Calculated properties

dielectric-dependent PBE0 gives GaN covered by P0.7Ga0.3O2.2 (remark: a learned potential made the glass) a computed insulator band gap of 8.463 eV.
dielectric-dependent PBE0 predicts that single-layer WSe2 covered by Ti0.9Sc0.1O1.95 (remark: a learned potential made the glass; this method failed its lab check) has a computed insulator band gap of 4.766 eV.
dielectric-dependent PBE0 predicts that single-layer WSe2 covered by Ca0.8Si0.2O1.2 (remark: a learned potential made the glass; this method failed its lab check) has a computed insulator band gap of 5.917 eV.
dielectric-dependent PBE0 gives GaN covered by La0.7B0.3O1.5 (remark: a learned potential made the glass) a computed insulator band gap of 6.001 eV.
dielectric-dependent PBE0 predicts that GaN covered by Ga0.9Zr0.1O1.55 (remark: a learned potential made the glass) has a computed insulator band gap of 4.925 eV.
dielectric-dependent PBE0 predicts that GaSb covered by CaO (remark: a learned potential made the glass; this method failed its lab check) has a computed insulator band gap of 4.768 eV.
dielectric-dependent PBE0 predicts that GaN covered by Ti0.8Sc0.2O1.9 (remark: a learned potential made the glass) has a computed insulator band gap of 4.772 eV.
dielectric-dependent PBE0 predicts that 4H-SiC covered by Al0.7Ga0.3O1.5 (remark: a learned potential made the glass) has a computed insulator band gap of 6.209 eV.
dielectric-dependent PBE0 predicts that 4H-SiC covered by CaSiO3 (remark: a learned potential made the glass) has a computed insulator band gap of 7.344 eV.
dielectric-dependent PBE0 predicts that amorphous Sr0.6Mg0.4O1 on 4H-SiC (remark: a learned potential made the glass) has a computed insulator band gap of 4.930 eV.
dielectric-dependent PBE0 predicts that amorphous Ca0.7La0.3O1.15 on GaN (remark: a learned potential made the glass) has a computed insulator band gap of 4.744 eV.
dielectric-dependent PBE0 gives single-layer MoS2 covered by Ga0.7Ti0.3ON0.43 (remark: a learned potential made the glass; this method failed its lab check) a computed insulator band gap of 4.159 eV.